Formula & Space group & Theory & Result \\
\hline
YCuAsO & P4/nmm & r²SCAN & electrons per atom (filled shells, Y 4d) 1.4; band centre from the Fermi level (filled shells, Y 4d) -4.30 eV; electrons per atom (filled shells, Cu 3d) 9.7; band centre from the Fermi level (filled shells, Cu 3d) -3.10 eV; electrons per atom (filled shells, As 4s) 1.7; band centre from the Fermi level (filled shells, As 4s) -11.06 eV \\
InAlP2S8 & P222 & r²SCAN+rVV10 & electron density of states mass 7.7 m_e; effective density of conduction states at 300 K 5.3e+20 per cm³; distance to the next conduction band 0.14 eV; hole mass 1.7 m_e; hole density of states mass 1.5 m_e; effective density of valence states at 300 K 4.8e+19 per cm³ \\
Fr$_{2}$Th(AsO$_{4}$)$_{2}$ & I4$_{1}$/amd & r²SCAN & mean Bader basin volume (Fr) 39.3 Å³; mean Bader basin volume (Th) 17.5 Å³; mean Bader basin volume (As) 8.1 Å³; mean Bader basin volume (O) 16.9 Å³ \\
half-Heusler VCoSn & F$\bar{4}$3m & r²SCAN + spin-orbit coupling & valence spin splitting 0.00 meV; conduction spin splitting 0.00 meV \\
Na$_{3}$Sc$_{2}$MoO$_{6}$ & C2/m & r²SCAN+U & net magnetic moment 0.0 μB per atom \\
ScPd$_{5}$ & Cmmm & r²SCAN & bulk modulus 167 GPa \\
RbLiSbCl$_{6}$ & P312 & r²SCAN+rVV10 shifted to the HSE06 gap & refractive index at 589 nm (across c) 1.91; refractive index at 589 nm (along c) 1.83 \\
Ag$_{5}$CoF$_{8}$ & I$\bar{4}$ & r²SCAN+U & site moments (Co) 2.64 μB \\